Simulation summary

Sr3Al2P4 (C2/c) by HSE06 hybrid DFT → computed smallest direct band-gap energy E_g,dir 1.95 eV
SrMn4Bi5 (P-6m2) by r2SCAN meta-GGA → theoretical density 8.35 g/cm³, energy relative to competing phases 62 meV/atom, E_coh per atom 2.82 eV atom⁻¹, density of states at the Fermi level 0.24 per eV per atom
NaNiF3 (R3c) by r2SCAN+U → maximal altermagnetic spin-splitting energy 0.10 eV, E(lowest non-altermagnetic order) − E(lowest altermagnetic order) 13.9 meV per magnetic atom
U3CS (Cmcm) by r2SCAN meta-GGA → theoretical density 13.73 g/cm³, energy relative to competing phases 140 meV/atom, E_coh per atom 6.06 eV atom⁻¹, density of states at the Fermi level 1.38 per eV per atom
Ta3W2Si3 (P6_3/mcm) by DFT (PBE) → total magnetic moment per atom 0.00 Bohr magnetons per atom
Li3Ni2AlO6 (C2/m), double counting: following, kelvin: 600 by PBEsol+DMFT at 600 K → share of the density of states projected onto magnetic ions at the poorer edge of that gap 0.0 %
GdAlGeH (P3m1) by r2SCAN meta-GGA → computed E_g (H fully extracted) 0.00 eV
niobium triiodide (NbI3) (C2/m) by r2SCAN+D4 (remark: the magnetic order is undecided) → total magnetic moment per atom 0.25 Bohr magnetons per atom